compound & space group & system & theory & remark & result \\
\hline
GaHg$_{2}$AgS$_{4}$ & #121 & mobile electrons & r²SCAN+SOC & The undoped crystal's own electrons and holes change the coefficient by 10 μV/K or more up to 10¹⁸ per cm³ at 900 K, and the second set's often at heavier doping and lower temperature too. Those values hang on the gap, and on giving electrons and holes the same relaxation time. r2SCAN usually makes a gap too narrow. HSE06 gives these bands a gap of 1.20 eV & Seebeck coefficient at 600 K (doping 1e+18 per cm³) -285 μV/K; Seebeck coefficient at 600 K (doping 1e+19 per cm³) -126 μV/K; Seebeck coefficient at 600 K (doping 1e+20 per cm³) -45 μV/K \\
Ag$_{2}$CaO$_{4}$ & #88 & - & DFT (r2SCAN) & - & isochoric specific heat at 298 K 0.431 J/(g K) \\